## a C dangling bond (backed by three Si, a C adatom over a second-layer C) near the interface of SiO2 on the polar faces of 4H-SiC, 0.5 Å into the amorphous SiO2 from interface 1, the Si face, (0001), of 4H-SiC against SiO2, total charge 0, reaction: among the atoms of C• + H2O, a step that breaks Si-C and O-H and forms C-H
r²SCAN results
remark: one path at one site in one model; the start is hardly a minimum; not checked against measurements
reaction energy (negative = exothermic): -3.30 eV

## Si-doped 2H-WSe2 (P63/mmc) with 2.08% of Se sites substituted (6.7×10²⁰ cm⁻³), bulk layered crystal, periodic array of neutral dopants, at the undoped r2SCAN+rVV10 lattice, no spin-orbit coupling
TASK on r2SCAN+rVV10 geometries results
remark: not checked against measurements
doping-induced shift of the lowest level of the split conduction band edge: -0.080 eV
spectral weight of the lowest level of the split conduction band edge: 27 %
doping-induced shift of the second-lowest level of the split conduction band edge: 0.032 eV
unfolded spectral weight of the second-lowest component of the split conduction band minimum: 59 %